BeZnSnPbBi4 in I-4
functional: HISS
volume: 32.7 Å³ per atom

ScVO2Br2 in Pmm2
functional: r2SCAN+D3(BJ)-ATM
volume: 19.2 Å³ per atom

Ag2ZrTeO6 in R3
functional: MACE-MPA-0 (machine-learned potential)
volume: 14.7 Å³ per atom

CuAgV2O6 in R3
functional: r2SCAN meta-GGA
volume: 10.8 Å³ per atom

TiPtAg in P4/nmm
functional: HSE12s
volume: 16.3 Å³ per atom

BeHF in I212121
functional: r2SCAN meta-GGA
volume: 10.4 Å³ per atom

InGa2Al3As4Sb2 in Cm
functional: DFT (PBEsol)
volume: 25.6 Å³ per atom

In4Sb3P in Cm, +1% uniaxial strain along [001]
functional: SevenNet-l3i5 (machine-learned potential)
volume: 34.0 Å³ per atom

ScRu2P2 in I4/mmm
functional: DFT (PBEsol)
volume: 14.5 Å³ per atom

Ti3Co in P63/mmc
functional: HSE12s
remark: doubtful: it relaxed to a cell whose proportions differ from the given one's by over 8%
volume: 14.7 Å³ per atom

rock-salt AlP in Fm-3m
functional: r2SCAN meta-GGA
volume: 16.1 Å³ per atom

LaScS2 in R3m
functional: vdW-DF3-opt1
volume: 21.0 Å³ per atom

Hf2PdN in P63/mmc
functional: DFT (PBEsol)
volume: 14.9 Å³ per atom

InGa2N3 in Imm2, +2% biaxial strain in the (100) plane
functional: DFT-LDA
volume: 12.6 Å³ per atom

MoSi in Pm-3m
functional: MS2
volume: 13.9 Å³ per atom

Cu2ZnAsS4 in I-42m
functional: DFT (PBEsol)
volume: 18.9 Å³ per atom